Within DFT (r2SCAN), B1 YN is found to have a hole effective mass in the heaviest direction of 0.505 mₑ and a splitting between the top two valence bands at the VBM of 0.00 eV.
Within the Bethe-Salpeter equation (on r2SCAN's bands), tetragonal Li3 Na1 S2 [P4/nmm] is found to have a total oscillator strength of the first bright excitonic transition of 0.71 per nm³, an oscillator strength f of the lowest-energy bright exciton, maximized over light polarization of 1.1 per nm³, a lowest singlet exciton binding energy from the Bethe–Salpeter equation of 0.434 eV, a first bright exciton energy above S$_{1}$ of 180 meV and an energy spacing from the lowest singlet exciton (S$_{1}$) to the first nondark one of 180 meV.
Within r2SCAN+rVV10, rhombohedral B2 Li5 [R-3m] is found to have an enthalpy of formation of -0.09 eV/atom.
Hf3Rh3Ge2As [P-62m] was studied in DFT (r2SCAN), where its ρ equals 12.04 g/cm3, its atomisation energy per atom equals 6.05 eV/atom and its DOS at E$_{F}$ equals 0.491 per eV per atom.